Computed values

PBE+D3(BJ) gives a neutral I vacancy defect (v$_{\mathrm{I}}$) in NaAg$_2$Br$_2$I in P3m1 (24-atom cell, from the pure elements) (remark: doubtful: it includes the strain energy of another functional's geometry) a defect formation energy of 2.67 eV. PBE gives a neutral Al vacancy defect (v$_{\mathrm{Al}}$) in RhAl$_3$ in Pm$\bar{3}$m (32-atom cell, Rh-rich) (remark: doubtful: it includes the strain energy of another functional's geometry) a defect formation energy of -0.47 eV. r2SCAN predicts that a neutral Si vacancy defect (v$_{\mathrm{Si}}$) in beta-molybdenum disilicide (27-atom cell, Mo-rich) has a defect formation energy of 1.07 eV. PBE gives a neutral Al vacancy in Hf5Al2C3 in R-3m (30-atom cell, from the pure elements) (remark: doubtful) a defect formation energy of 2.93 eV. PBEsol gives a neutral Ga antisite on the P site (Ga$_{\mathrm{P}}$) (site 3 of 6) in Ga$_5$BP$_6$ in P3m1 (36-atom cell, from the pure elements) (remark: doubtful) a defect formation energy of 2.34 eV. MACE-MPA-0 (machine-learned potential) gives a neutral Zn vacancy in B2 TiZn in Pm-3m (32-atom cell, Zn-rich) a defect formation energy of 1.85 eV. PBEsol predicts that a neutral Si antisite on the Ti site (Si$_{\mathrm{Ti}}$) in ZrTiCoSi$_2$ in I$\bar{4}$m2 (25-atom cell, from the pure elements) has a defect formation energy of 0.78 eV. PBE+D3 predicts that a neutral Ga vacancy defect (v$_{\mathrm{Ga}}$) (site 2 of 2) in gallium selenide in P$\bar{6}$m2 (under -0.75% of biaxial strain in the (0001) plane, 32-atom cell, Se-rich) (remark: doubtful: it includes the strain energy of another functional's geometry) has a defect formation energy of 1.30 eV. MS2 predicts that a neutral Ga antisite on the Al site (Ga$_{\mathrm{Al}}$) in Cu$_2$AlGaO$_4$ in P$\bar{3}$m1 (32-atom cell, from the pure elements) (remark: doubtful: it includes the strain energy of another functional's geometry) has a defect formation energy of 2.98 eV. PBEsol gives a neutral O vacancy defect (v$_{\mathrm{O}}$) (next to 1 Ge and 2 Sn) in SnGeO$_4$ in Cmmm (24-atom cell, from the pure elements) a defect formation energy of 3.88 eV. PBE predicts that neutral interstitial Si (Si$_{\mathrm{i}}$) in 6H-silicon carbide (48-atom cell, C-rich) has a defect formation energy of 9.69 eV. MACE-MPA-0 (machine-learned potential) gives a neutral Ag vacancy defect (v$_{\mathrm{Ag}}$) (9-fold site) in Zr$_3$Ag$_4$Ge$_2$ in P31m (27-atom cell, from the pure elements) a defect formation energy of 0.15 eV. optB88-vdW predicts that a neutral W vacancy defect (v$_{\mathrm{W}}$) (site 3 of 3) in W$_3$MoS$_8$ in Pmm2 (24-atom cell, from the pure elements) (remark: doubtful: it includes the strain energy of another functional's geometry) has a defect formation energy of 5.99 eV. SevenNet-l3i5 (machine-learned potential) gives a neutral Se vacancy defect (v$_{\mathrm{Se}}$) (site 3 of 3) in Pt$_4$S$_3$Se$_3$Te$_2$ in Pm (24-atom cell, from the pure elements) (remark: doubtful: it includes the strain energy of another functional's geometry) a defect formation energy of 0.78 eV. rSCAN gives a neutral Cu antisite on the Tl site (Cu$_{\mathrm{Tl}}$) in Cu$_2$TlTe$_2$ in I4/mmm (25-atom cell, from the pure elements) (remark: doubtful: it includes the strain energy of another functional's geometry) a defect formation energy of 1.52 eV. r2SCAN gives a neutral Cl vacancy defect (v$_{\mathrm{Cl}}$) in rocksalt silver chloride in Fm$\bar{3}$m (32-atom cell, Ag-rich) a defect formation energy of 0.96 eV.